First-principles data

[ωB97M-V//r2SCAN+rVV10] HCOOH on β-Ga2O3(010) with a fluorinated surface of 2.9 terminal and 8.7 bridging F per nm², coverage 0.73 per nm², intact (remark: not checked against measurements; the surface is metastable, as it has a lower form): adsorption energy (negative if bound) = -1.64 eV
[PBEsol on HSE06 geometries] 4H-SiC, Al–F defect pair (Al_Si–F_i), 4H polytype, charge -1, spin 1/2, on the hexagonal site of Si, about C1 symmetry, nucleus: Si with 4 C at 1.83 to 1.89 Å, 1.83 Å from the atom with the most spin, mean of 2 alike (remark: this charge is never the stable one; the isotropic part lacks core polarization): isotropic ²⁹Si hyperfine coupling a = 19.5 MHz, axial ²⁹Si hyperfine coupling b (A∥ = a + 2b) = -1.01 MHz
[GGA-PBEsol] Cu [No. 225], solute Mg on the (100) surface, unreconstructed, with the step along [011], on the vicinal (9 -1 1) surface with terraces 11.4 Å wide, one Mg per 7.6 Å of step, with Mg in place of a top-layer Cu atom at the step's foot (remark: converged only to about 0.04 eV): change in the work function from the clean surface's = 0.00 eV
[LAK ΔSCF on r2SCAN geometries] amorphous In-Ga-Zn oxide (In:Ga:Zn = 1:1:2), nearest metal to an H on metal at an O vacancy holding one H (charge -1; with two electrons trapped on metals) (remark: not checked against measurements; a learned potential made the glass; without the cell's charged background, about 0.2 eV higher per unit of positive charge; some sites may ionize in a larger cell; some sites include a lasting rearrangement of the glass; most sites are probably less stable than at charge +1): core-level Zn 2p binding-energy shift (relative to its element's mean in the defect-free film, mean over 18 sites where that is Zn) = 0.09 eV, core-level Zn 2p binding-energy shift (relative to its element's mean in the defect-free film, lowest of 18 sites where that is Zn) = -0.61 eV, core-level Zn 2p binding-energy shift (relative to its element's mean in the defect-free film, highest of 18 sites where that is Zn) = 0.61 eV
[r²SCAN] amorphous In-Ga-Zn oxide (In:Ga:Zn = 4:1:1), O atom (bonded to 3 In and 1 Ga; to 3 In without the defect; 3.54 Å from the defect) at interstitial H (charge -1; as H on metal; nearest metals In at 1.8 Å, In at 3.1 Å, In at 3.4 Å, In at 3.5 Å and In at 3.5 Å) (remark: not checked against measurements; a learned potential made the glass; usually not the lowest form at this charge; without the cell's charged background, about 0.2 eV higher per unit of positive charge; with the core hole its sign may differ): initial-state O 1s binding-energy shift (relative to its element's mean in the defect-free film) = -0.15 eV, initial-state O 1s binding-energy shift (relative to the same atom without the defect) = 0.04 eV
[binary-encounter-Bethe (BEB) theory on G0W0 levels//ωB97X-D3(BJ)] gaseous Sn(acac)2, name: bis(acetylacetonato)tin (remark: not checked against measurements): total electron-impact ionization cross section at 10 eV = 0.697 Å², total electron-impact ionization cross section at 12 eV = 2.15 Å², total electron-impact ionization cross section at 15 eV = 5.34 Å², total electron-impact ionization cross section at 20 eV = 12.9 Å², total electron-impact ionization cross section at 30 eV = 24.1 Å², total electron-impact ionization cross section at 50 eV = 33.6 Å²
[PBEsol on rescaled r2SCAN geometries] MoSi2 [I4/mmm], free-standing 1.19 nm thick (101) film, 12 atomic layers, both faces Si-terminated and cut 0.99 Å above the next Mo layer, with 7.4 H atoms/nm² adsorbed in an ordered layer on the top face (remark: this method missed its lab check on elements' work functions): work function (mean of the top and bottom faces) = 4.71 eV
[r²SCAN] an O vacancy with added S near the interface of amorphous HfO2 on amorphous SiO2, 0.3 Å into the amorphous HfO2 from interface 1 (remark: one site in one model; a metastable level in HSE06; the glass itself may hold the carrier; includes a wider rearrangement of the stack; an unsure charge correction; the same calculation in HSE06 missed its lab check): transition level above valence band of amorphous HfO2 (+3/+2) = 0.56 eV